DFT results

## zinc-blende InP (F-43m), F on P's site, neutral, F relaxed off the site, like an interstitial beside a vacancy, 1e20 defects/cm³
HSE06 (partly with r2SCAN force constants) + T-matrix and Boltzmann transport results
remark: the same calculation in r2SCAN missed its lab check; rough, as an atom is too loosely held to be harmonic
avg. phonon-defect relaxation rate 1/τ_def (f = 0.5 THz): 0.24 ns⁻¹
avg. phonon-defect relaxation rate 1/τ_def (f = 1 THz): 7.9 ns⁻¹
avg. phonon-defect relaxation rate 1/τ_def (f = 1.5 THz): 88 ns⁻¹
avg. phonon-defect relaxation rate 1/τ_def (f = 2 THz): 60 ns⁻¹
avg. phonon-defect relaxation rate 1/τ_def (f = 3 THz): 76 ns⁻¹

## corundum-type Ga2O3, B_Ga center, charge state 0, optimized geometry with off-center B, 1E20 defects/cc
r2SCAN + T-matrix and Boltzmann transport results
remark: this method missed its lab check; the change in the bonds probably reaches beyond the atoms calculated
avg. phonon-defect relaxation rate 1/τ_def (f = 1.5 THz): 2.5 ns⁻¹
avg. phonon-defect relaxation rate 1/τ_def (f = 2 THz): 9.0 ns⁻¹
avg. phonon-defect relaxation rate 1/τ_def (f = 3 THz): 92 ns⁻¹
avg. phonon-defect relaxation rate 1/τ_def (f = 4 THz): 110 ns⁻¹
avg. phonon-defect relaxation rate 1/τ_def (f = 6 THz): 120 ns⁻¹
avg. phonon-defect relaxation rate 1/τ_def (f = 8 THz): 140 ns⁻¹